DFT results

Formula & Symmetry & Method & Result \\
\hline
tetragonal Ti$_2$FePdPt$_2$Al$_2$ & P$\bar{4}$m2 & DFT (r2SCAN) & elastic constant (C11) 284 GPa; elastic constant (C12) 104 GPa; elastic constant (C13) 167 GPa; elastic constant (C33) 226 GPa; elastic constant (C44) 91.6 GPa; elastic constant (C66) 31.9 GPa \\
orthorhombic Mn$_2$UPuO$_8$ & Cmmm & r2SCAN+U & calculated band gap with spin-orbit coupling 0.00 eV \\